1. Nb3WMo4 (P4/mmm), Ti_W center, 1 of 4 replaced: TM density of states within about 0.4 eV of the Fermi energy 0.667 states/eV per atom
2. Au3Sb2, (0001) surface slab, approximately 8 Å thick, with Pt on the outermost Au sites: r2SCAN density of states within about 0.2 eV of the Fermi energy 0.521 states/eV per atom
3. LiLuTe2(11-20) surface (R-3m), d_slab = 10.5 Å: r²SCAN+SOC (remark: doubtful: it includes the strain energy of another functional's geometry) E_surf 0.66 J m-2
4. La2Pd4Ge3Si (P-4m2), In_Pd center (site 1 of 3), 1 of 16 replaced: PBEsol substitution energy E_sub 0.67 eV
5. YV2Al4(101) surface (I4/mmm), d_slab = 12.3 Å: PET-OMat-S (machine-learned potential) E_surf 1.63 J m-2
6. CaMgP2Se6 (R3), sheet, 2 layers: rVV10 conduction-band effective mass 0.49 m0
7. Cu2ZrS3(110) surface (C2/m), d_slab = 10.9 Å: r2SCAN ionisation energy 5.53 eV
8. TaMoSi2C4 (P3m1), (11-20) surface, 6.3 Å film: HSE06 (remark: doubtful) E_vac − E_CBM 4.36 eV
9. AgNi2GaF8 (Cmmm): r2SCAN maximum site-projected spin moment 1.758 μB
10. Pb5S4Se(100) surface (I4/m), d_slab = 9.4 Å: r2SCAN E_surf 0.31 J m-2
11. Sn2GeSi (Cm), neutral V_Si center (site 3 of 3), supercell size: 24 atoms: r2SCAN density of states within about 0.4 eV of the Fermi energy 0.183 states/eV per atom
12. Hf3ZrSb2As2 (P3m1), neutral As_i center, 32-atom supercell, referenced to the pure elements: HSE06 (remark: doubtful: it includes the strain energy of another functional's geometry) energy of formation 3.12 eV
13. MnSc2FeO6 (R-3): CHGNet 0.3.0 (machine-learned potential) (remark: not the ground state) volume 11.4 Å³ per atom
14. Ge2SbTe4 (C2/m): PET-OMat-S (machine-learned potential) bulk modulus K 28 GPa
15. MgCrO3(0001) surface (R-3), d_slab = 9.1 Å: LDA density of states within about 0.2 eV of the Fermi energy 0.522 states/eV per atom, spin polarization ratio near the Fermi energy 100 %, maximum site-projected spin moment 2.255 μB
16. Mg6GaAl (P4/mmm), Pb_Al center, 1 of 4 replaced: HSE06 density of states within about 0.4 eV of the Fermi energy 0.350 states/eV per atom